Simulation summary

We ran r²SCAN molecular dynamics on the recoil ejection of F from the surface of fluorinated monoclinic HfO2(001), with 7.6 bridging F per nm² (kick along the outward normal to the F atom, which has 2 F-Hf bonds to the surface and is outermost, 1.06 nm² cell at 0 K, one trajectory after a recoil of 8.735 eV) (remark: the fragment may still share charge with the slab where its flight was stopped) and found that its sphere-integrated magnetic moment on the F after 55.83 fs is 0.34 μB.
We ran r²SCAN molecular dynamics on the recoil ejection of F from the surface of α-quartz SiO2(0001) with 9.7 geminal silanols per nm², then modified (added HF: 0.7 per nm²) (kick along the outward normal to the F atom, which has 1 F-Si bond to the surface and lies 2.44 Å below the highest atom, 1.44 nm² cell at 0 K, one trajectory after a recoil of 10.22 eV) and found that its sphere-integrated magnetic moment on the F after 5.39 fs is 0.00 μB, its sphere-integrated magnetic moment on the F after 11.33 fs is 0.00 μB, its sphere-integrated magnetic moment on the F after 16.97 fs is 0.00 μB, its sphere-integrated magnetic moment on the F after 25.81 fs is 0.00 μB, its sphere-integrated magnetic moment on the F after 34.54 fs is 0.33 μB and its sphere-integrated magnetic moment on the F after 45.2 fs is 0.45 μB.
We ran r²SCAN molecular dynamics on the recoil ejection of F from the surface of clean Cu(111) + 4.6 F/nm² (kick along the outward normal to the F atom, which has 3 F-Cu bonds to the surface and is outermost, 0.66 nm² cell at 0 K, one trajectory after a recoil of 4.279 eV) (remark: the fragment may still share charge with the slab where its flight was stopped) and found that its sphere-integrated magnetic moment on the F after 8.35 fs is 0.00 μB, its sphere-integrated magnetic moment on the F after 18.13 fs is 0.00 μB, its sphere-integrated magnetic moment on the F after 28.1 fs is 0.00 μB and its sphere-integrated magnetic moment on the F after 42.79 fs is 0.42 μB.
When the recoil ejection of F from the surface of Si(111) with an on-top Cl monolayer (one per top Si) in which F replaces Cl at an areal density of 5.2 nm⁻² (kick along the outward normal to the F atom, which has 1 F-Si bond to the surface and lies 0.45 Å below the highest atom, 1.15 nm² cell at 0 K, one trajectory after a recoil of 6.719 eV) is calculated with r²SCAN molecular dynamics, the sphere-integrated magnetic moment on the F after 6.86 fs is 0.00 μB, the sphere-integrated magnetic moment on the F after 15.32 fs is 0.00 μB, the sphere-integrated magnetic moment on the F after 24.36 fs is 0.00 μB, the sphere-integrated magnetic moment on the F after 38.51 fs is 0.52 μB and the sphere-integrated magnetic moment on the F after 56.6 fs is 0.56 μB.